Computed values

Within r²SCAN+rVV10, the etch step (*NH)(*O)Si(OH)2 + H2O(g) + H2O(g) → (*O)Si(OH)3 + *NH2 + H2O(g) (H2O breaking the Si-N back bond, with a second H2O as the proton's relay; once the site has reacted with 1 H2O) on amorphous Si2N2O with 1.7 NH2, 3.4 OH and 3.4 NH per nm² (at the Si that starts bonded to O at 1.62, O at 1.63, O at 1.66 and N at 1.71 Å, whose 1.71 Å bond breaks, 1.18 nm² cell) (remark: one patch of a glass that a learned potential made; one site of one small amorphous model; the surface is metastable, as it has a lower form) is found to have a computed gap of the thin slab with its surface states (before the step) of 4.39 eV.
Antisite disorder in Al3Zr [Pm-3m] (long-range order parameter 0.00, where 1 is ordered and 0 random) was studied in r²SCAN on PBEsol geometries (remark: the lattice partly rebuilt itself on relaxing; a cell changed shape, which a film might not allow), where its rough share of the projected density of states at the Fermi level (on Zr) equals 73 % and its rough share of the projected density of states at the Fermi level (on Al) equals 27 %.
The N_{B}–Mg_{B} complex in h-BN [P6_3/mmc] (at the measured lattice, charge +2, spin 1/2, about C1 symmetry, nucleus: N with 3 B at 1.43 to 1.45 Å, 2.4 Å from the atom with the most spin) was studied in hybrid DFT (HSE06), where its isotropic ¹⁴N hyperfine coupling a equals 7.23 MHz, its axial ¹⁴N hyperfine coupling b (A∥ = a + 2b) equals 2.66 MHz, its quadrupole coupling eQVzz/h of ¹⁴N equals 0.26 MHz, its field-gradient asymmetry η equals 0.79, its net spin on the atom (in its Voronoi cell) equals 0.043 electrons and its net s spin on the atom (in its PAW sphere) equals 0.003 electrons.
Within PBEsol ΔSCF on r²SCAN geometries, the Y_{Zr}–C_{O} complex in ordered Hf0.5Zr0.5O2 [Pc] (polar orthorhombic phase, Hf and Zr in alternate (001) planes, charge +1, on the O site with 2 Zr at 2.04 to 2.16 Å and 1 Hf at 2.13 Å, atom: C with 2 O at 1.49 to 1.50 Å, 2 Hf at 2.11 to 2.33 Å and 1 Y at 2.60 Å, part of the defect) (remark: such values missed their lab check) is found to have a core-level C 1s binding-energy shift (relative to C on O's site at charge -2) of 4.99 eV.
Within DFT (r2SCAN), dissolved Mo in Au [Fm-3m] (remark: this method missed its lab check on differences between solutes) is found to have an equilibrium activation energy of diffusion by vacancies, from its most stable site of 1.55 eV.
the protonolysis reaction HfFI3(g) + HI(g) → HfI4(g) + HF(g) was studied in PBE0-D3(BJ)//ωB97X-D3(BJ) (remark: the same calculation in ωB97M-V missed its lab check on transition metals' reaction enthalpies), where its reaction enthalpy at 298 K equals 28.7 kJ/mol.
Within DD-r²SCAN, the point defect As_{Al} in sapphire (Al2O3) (net spin 1 μB at charge -3 and 0 μB at charge -4, in a metastable form at charge -3) (remark: one charge is never the lowest (negative U); an unsure charge correction) is found to have a transition level above valence band (-3/-4) of 7.70 eV and a transition level below conduction band (-3/-4) of 2.44 eV.
An O atom (bonded to O, and to As of the surface) of intact adsorbed O3 on pristine GaAs(110) (coverage 0.74 per nm²) was studied in r²SCAN on r²SCAN+rVV10 geometries (remark: at best metastable, as a reacted form is lower; a bond of the surface opens; less sure, as electrons probably drifted into a level that the hole pulls down), where its Bader charge of O (with the core hole, counting its charge) equals -0.32 e and its adsorbate's gain of Bader electrons with the core hole (which overstates the charge transfer) equals 0.58.
Within hybrid DFT (HSE06), an O vacancy near the interface of SiO2 on GaN(1-100) (4.5 Å into the amorphous SiO2 from interface 1, at a site bonded to 2 Si) (remark: one site in one model; shallow levels aren't counted) is found to have a stable charge with the Fermi level at the VBM of GaN of 2 e and a stable charge with the Fermi level at the CBM of GaN of 0.00 e.
Within PBEsol on r²SCAN geometries, dissolved Na in WN [Pm-3m] (rich limits set by the pure elements or spontaneous vacancies, ignoring other compounds) (remark: not checked against measurements) is found to have an equilibrium activation energy of diffusion as an interstitial, from its most stable site (W-rich) of 6.94 eV and an equilibrium activation energy of diffusion as an interstitial, from its most stable site (N-rich) of 6.94 eV.
The band of the Ru-C stretch of CH bonded to two C and Ru (2 modes per cell) at the reacting site after the step O-H* + Ru(EtCp)(dmpd) → O-Ru(EtCp)* + Hdmpd (dmpd = 2,4-dimethylpentadienyl) on hydroxylated monoclinic HfO2(-111), with 2.3 terminal OH and 2.3 bridging OH per nm² (1.3 nm² cell) was studied in r²SCAN+rVV10 (remark: the product may have lower forms), where its mean length of the stretching bonds equals 2.131 Å, its Cartesian force constant between the bond's two atoms (along the bond) equals 7.9 eV/Å² and its share of the named motion in the band equals 33 %.
Within harmonic transition-state theory on r²SCAN+rVV10//rev-vdW-DF2, CH3C(O)CC(CH3)O* → CH3CCC(CH3)O* + O* on Al/Rh-terminated RhAl(110) with 5.9 O/nm² preadsorbed (1.01 nm² cell) (remark: the same calculation in rev-vdW-DF2 missed its lab check on clean surfaces' barriers; the surface itself rearranges) is found to have a log10 of the forward rate constant in s⁻¹ (200 °C) of 6.5, a log10 of the forward rate constant in s⁻¹ (300 °C) of 7.5, a log10 of the forward rate constant in s⁻¹ (400 °C) of 8.2 and a log10 of the backward rate constant in s⁻¹ (300 °C, per site at unit coverages) of 0.2.
Within PBEsol ΔSCF on r²SCAN+rVV10 geometries, a surface Ta atom (bonded to 3 N, and to O and Mo of the adsorbate; level with the adsorbate-free surface's top heavy atom; one of 2 alike) beside reacted MoO2Cl2 (split into ClMo (on Ta), 2 × O (on Ta) and Cl (on Ta)) on bare θ-TaN(0001), ending in Ta (coverage 1.12 per nm²) (remark: its lab check passed, but had no case like this; the surface is metastable, as it has a lower form; its calibration, in a metal, may not carry over; other products may be lower) is found to have a core-level Ta 4f7/2 binding energy (from the Fermi level, calibrated to one measured line) of 22.63 eV.
Within ωB97M-V//ωB97X-D3(BJ), the gas-phase loss of neutral F from NbF5(py) on electron-impact ionization, giving NbF4(py)⁺ and 2 outgoing electrons (py: pyridine) (remark: not checked against measurements) is found to have a thermochemical threshold energy at 0 K of 12.18 eV.
Within r²SCAN+rVV10, the reaction AlCl3(g) → AlCl2* + Cl* (dissociative adsorption; AlCl2 goes to the N atom and Cl to the In atom) at two bonded surface atoms (bare In and bare N) on adsorbate-free InN(10-10) (1.61 nm² cell) is found to have a zero-point correction to the adsorption energy before reaction of 0.04 eV and a zero-point correction to the reaction energy (from the separated reactants to the product) of 0.03 eV.
the reaction Ir(EtCp)(cod)* → Ir(cyclo[C(CHCH3)CHCHCHCH])(cod)* + H* on Ir(111) precovered with 3.7 CO per nm² (1.61 nm² cell, cod: 1,5-cyclooctadiene) was studied in harmonic transition-state theory on optB88-vdW//rev-vdW-DF2 (remark: the same calculation in rev-vdW-DF2 missed its lab check on clean surfaces' barriers; may be too fast, as any rise to the separated fragments isn't counted), where its log10 of the forward rate constant in s⁻¹ (200 °C) equals 5.4, its log10 of the forward rate constant in s⁻¹ (300 °C) equals 6.8 and its log10 of the forward rate constant in s⁻¹ (400 °C) equals 7.7.
Within r²SCAN molecular dynamics, one impact of a neutral 25 eV Ar atom on bare TiN(100) surface (incident along the normal, on a line that passes 0.63 Å from N at the top and 1.49 Å from Ti 0.2 Å below the top, slab at 0 K, depths below the host's highest atom, negative above it) (remark: one trajectory, not a mean) is found to have a kinetic energy of the slab (at 41.2 fs) of 10.21 eV, a kinetic energy of the slab (at 77.6 fs) of 6.81 eV, a kinetic energy of the slab (at 99.6 fs) of 7.52 eV, a kinetic energy of the slab (at 118.6 fs) of 11.12 eV, a kinetic energy of the slab (at 149.9 fs) of 10.10 eV and a kinetic energy of the slab (at 164.5 fs) of 7.61 eV.
The point defect Ti_{i} in 1T-HfS2 [P-3m1] was studied in DD-RSH-CAM (remark: this charge state isn't settled), where its distance from the Ti atom to its nearest neighbour, S (charge +4) equals 2.31 Å, its distance from the Ti atom to its nearest neighbour, S (charge +3) equals 2.49 Å, its distance from the Ti atom to its nearest neighbour, S (charge +2) equals 2.55 Å and its distance from the Ti atom to its nearest neighbour, S (charge +1) equals 2.53 Å.
wurtzite GaN with Sr on 8.33% of the cation sites and Zr on 8.33% of the cation sites (stress-free, one quasi-random Ga40Sr4Zr4N48 cell, single domain) was studied in hybrid DFT (HSE06) (remark: not checked against measurements), where its elastic constant C11 equals 289 GPa, its elastic constant C12 equals 127 GPa, its elastic constant C13 equals 103 GPa, its elastic constant C33 equals 294 GPa and its elastic constant C44 equals 79 GPa.
Within RPBE, As substituting for Si at the metastable form of the coincidence interface of Si-terminated NiSi2(111) with N-terminated TiN(111) (one solute atom per 0.88 nm², matched at 7:12 surface cells, rotated by 10.9°, TiN strained by -2.8% and -2.8%) (remark: the same calculation in r2SCAN missed its lab check; an idealized interface, with no sites tried inside the TiN; the clean interface may be only metastable; the fracture surfaces are metastable; the conductor would break within itself first) is found to have a Rice-Wang change in the work of separation per solute atom (negative if embrittling) (solute on the NiSi2 fracture surface) of -1.35 eV.
The point defect Pd_{Cd} in zinc-blende CdTe was studied in DD-RSH-CAM, where its distance from the Pd atom to its nearest neighbour, Te (charge +1) equals 2.65 Å, its displacement of the Pd atom from the lattice site (charge +1) equals 0.08 Å, its distance from the Pd atom to its nearest neighbour, Te (charge 0) equals 2.68 Å, its displacement of the Pd atom from the lattice site (charge 0) equals 0.15 Å, its distance from the Pd atom to its nearest neighbour, Te (charge -1) equals 2.69 Å and its displacement of the Pd atom from the lattice site (charge -1) equals 0.01 Å.
the reaction Cu(hfac)(cod)* → Cu(cod)* + hfac* on Al-terminated θ-CuAl2(001) precovered with 21.9 Cu per nm² (1.83 nm² cell, cod: 1,5-cyclooctadiene, hfac: hexafluoroacetylacetonate) was studied in RPBE//rev-vdW-DF2 (remark: the saddle has no imaginary mode on a rigid slab; the surface itself rearranges; counts from the reactant's rearranged layer; the layer is metastable; an earlier saddle may be higher), where its energy of the transition state relative to the gas-phase reactant equals 0.46 eV.
Within PBEsol on r²SCAN geometries, dissolved Fe in TiSi2 [Cmcm] (rich limits set by the pure elements or spontaneous vacancies, ignoring other compounds) (remark: the same calculation in r2SCAN missed its lab check; this route is in doubt) is found to have an equilibrium activation energy of diffusion by Ti vacancies, from its most stable site (Ti-rich) of 9.53 eV and an equilibrium activation energy of diffusion by Ti vacancies, from its most stable site (Si-rich) of 5.34 eV.
Within r²SCAN+rVV10, the reaction S-S + HBr → S-Br + H-S of one molecule with one S-S bond in amorphous GeS2 (at one 2.06 Å bond picked as typical, with the attacked S bonded to 1 S and 1 Ge, and the leaving S to 1 S and 1 Ge at an angle of 94° to the bond, at the transition state) (remark: a learned potential made the glass) is found to have an imaginary wavenumber with the rest of the glass held still of 41 cm-1, a distance from the attacked S to the leaving S of 2.13 Å, a distance from the attacked S to the molecule's Br of 2.69 Å, a distance from the molecule's Br to the transferred H of 3.74 Å and a distance from the leaving S to the transferred H of 1.36 Å.
A Cl atom (bonded to Mo; accepting an H bond from O) of intact adsorbed MoO2Cl2 on hydroxylated (0001) surface of hexagonal La2O3 with 10.0 OH groups per nm² (coverage 0.83 per nm²) was studied in r²SCAN on r²SCAN+rVV10 geometries (remark: one of several forms of this termination; the surface is metastable, as it has a lower form; partly dissociated, with a bond stretched by over 18%; a bond of the surface opens; a little less sure, as it converged slowly), where its Bader charge of Cl (with the core hole, counting its charge) equals 0.08 e and its adsorbate's gain of Bader electrons with the core hole (which overstates the charge transfer) equals 0.26.
Within r²SCAN+rVV10//rev-vdW-DF2, Hf(HCl)Cp2(NH)Cl adsorbed on Hf/N-terminated HfN(100) (remark: the same calculation in rev-vdW-DF2 missed its lab check; an adsorbate's ring lies on the surface, and has nearly left its metal) is found to have a formation energy (against Hf(s), CH4(g), HCl(g), NH3(g) and H2(g)) of 4.89 eV.
The point defect Sc_{C} in zinc-blende SiC (charge +3, Sc relaxed off the site, like an interstitial beside a vacancy) was studied in HSE06 (partly with r²SCAN force constants) + T-matrix (remark: not checked against measurements; the defect's scattering is probably a little low; a charged defect's resonance can depend on the cell's size; from a small supercell, whose images affect the defect strongly; rough, as an atom is too loosely held to be harmonic), where its lowest resonant phonon-scattering frequency (sharp or broad, from the scattering phase shifts) equals 1.3 THz.
Within HSE06 on r²SCAN geometries, an O atom (bonded to 4 In; 2.62 Å from the defect) at an O vacancy holding one H (charge +1; as H on metal; the missing O was bonded to 4 In; nearest metals In at 2.0 Å, In at 2.3 Å, In at 2.4 Å, In at 2.5 Å and In at 3.3 Å) in a-In-Ga-O (cation ratio In:Ga = 2:1) (remark: such values missed their lab check; a learned potential made the glass; includes a lasting rearrangement of the glass) is found to have a quadrupole coupling C_Q of ¹⁷O of 1.96 MHz.
Within HSE06 ΔSCF, a Si atom (bonded to 3 C at 1.89 to 1.95 Å and 1 Si at 2.51 Å; 1.5 Å from the defect's centre; 1.1 Å into the 4H-SiC from the interface) at an O vacancy (charge 0; 0.3 Å into the amorphous SiO2 from the interface) in a stack of SiO2 on (1-100) 4H-SiC (remark: atoms' shifts narrowly missed their lab check; one small model of the interface; the frozen core made Si's shifts 12% too large in test molecules) is found to have a core-level Si 2p binding-energy shift (relative to the mean line inside the 4H-SiC without the defect) of 0.05 eV.
Within harmonic transition-state theory on r²SCAN+rVV10//rev-vdW-DF2, Al(CH3CH(CH2)CH3)3* → Al(CH3CH(CH2)CH3)2* + CH3CH(CH2)CH3* on Al/Ni-terminated NiAl(110) with 7.3 CO nm⁻² preadsorbed (1.64 nm² cell) (remark: the same calculation in rev-vdW-DF2 missed its lab check on clean surfaces' barriers; it may split as it lands; the barrier may be far too high, as the top wasn't joined to the reactant; no saddle, as the path falls straight to the products; may be too fast, as any rise to the separated fragments isn't counted) is found to have a log10 of the forward rate constant in s⁻¹ (200 °C) of 2.7, a log10 of the forward rate constant in s⁻¹ (300 °C) of 4.2 and a log10 of the forward rate constant in s⁻¹ (400 °C) of 5.2.
Within DFT (r2SCAN), a Ga dangling bond (backed by two As and one O) with Si in place of the Ga near the interface of Al2O3 on Ga-terminated GaAs(001) (0.5 Å into the GaAs from interface 2, the lower cation-terminated (001) face of GaAs against Al2O3) (remark: one site in one model; not checked against measurements) is found to have a passivation reaction energy (negative if exothermic) exchanging atoms with Si and α-Ga (Fermi level at mid-gap of GaAs) of 0.21 eV.
Within r²SCAN+rVV10, the reaction N-H* + InCp → N-In* + CpH (first ligand exchange) on β-Si3N4(0001) slab with 6.0 NH2 and 6.0 NH surface sites per nm² (1.50 nm² cell) is found to have a computed gap of the thin slab with its surface states (before the step) of 3.70 eV and a computed gap of the thin slab with its surface states (after the step, with any gaseous product gone) of 3.10 eV.